First-principles data

Q: What does r2SCAN give for the (La_Al–H_i) defect complex in alpha-Al2O3 (charge -1, C1 symmetry, local vibrational mode: the highest of 3)?
A: The change in harmonic wavenumber upon deuteration at the defect's H site is -555.6 cm-1 and the harmonic frequency ratio r = ω(H)/ω(D) for deuterium substitution of the defect's hydrogen is 1.393.

Q: What does r2SCAN give for the (C_Si–Ni_i) defect complex in diamond cubic Si (Fd-3m) (charge 0, Cs symmetry, local vibrational mode: the 2nd highest of 3 found about its light atoms) (remark: further local modes may be missing)?
A: The Δω_harm (¹²C→¹³C at defect C) is -19.1 cm-1 and the harmonic frequency shift on substituting ³⁰Si for ²⁸Si at a neighboring site 2.00 Å from the defect C atom is -1.8 cm-1.

Q: What does r2SCAN give for interstitial N in 4H-SiC (P63mc) (4H polytype, charge -1, C1 symmetry, local vibrational mode: the highest of 2, an asymmetric C-N-Si stretch)?
A: The harmonic wavenumber shift Δν for ¹⁵N-for-¹⁴N substitution at the defect's nitrogen atom is -28.4 cm-1 and the harmonic wavenumber shift on replacing ¹²C with ¹³C at a neighboring site 1.44 Å from the defect N atom is -13.0 cm-1.

Q: What does r2SCAN give for the (Si_Hf–Sr_Hf) defect complex in monoclinic HfO2 (P2_1/c) (charge -2, C1 symmetry, local vibrational mode: the 3rd highest of 3) (remark: its lab check passed, but had no case like this; may lie within the host's longitudinal optical band)?
A: The ²⁸Si→³⁰Si isotope shift of the harmonic frequency for the defect's Si atom is -6.5 cm-1.

Q: What does r2SCAN give for Si_i in β-Si3N4 (charge +3, Cs symmetry, local vibrational mode: the highest of 2 found about its light atoms, mostly of atoms other than the defect's Si, in a phonon gap) (remark: its lab check passed, but had no case like this; further local modes may be missing; may lie within the host's longitudinal optical band)?
A: The Δω_harm (¹⁴N → ¹⁵N at an N site 1.94 Å from the defect Si) is -11.0 cm-1.